Computed values

crystal, space group, theory, result
FeCo3, Pm-3m, DFT-PBEsol, "near-Fermi-level density of states (DOS, window half-width ≈ 0.2 eV) 1.061 states/eV per atom; spin polarisation of the electronic states near the Fermi level -64.99 %; highest spin moment of any atom 2.584 Bohr magnetons"
Ni4Al3Pt, "Im-3m, No. 229", DFT-PBEsol, "near-Fermi-level density of states (DOS, window half-width ≈ 0.2 eV) 0.512 states/eV per atom; C11 195.4 GPa; C12 196.7 GPa; C44 152.7 GPa"